First-principles data

1. wurtzite AlN with Be on 16.7% of the cation sites and Zr on 16.7% of the cation sites, stress-free, one quasi-random Al32Be8Zr8N48 cell, lowest unconstrained path found for polarization reversal in 48 formula units: r2SCAN+rVV10 (remark: not checked against measurements) switching barrier 40.5 meV per formula unit
2. (Be, Ge)-codoped w-AlN with Be on 4.17% and Ge on 4.17% of cation sites, stress-free, one quasi-random Al44Be2Ge2N48 cell, lowest unconstrained path found for polarization reversal in 48 formula units: r2SCAN+rVV10 (remark: not checked against measurements) switching barrier 92.6 meV per formula unit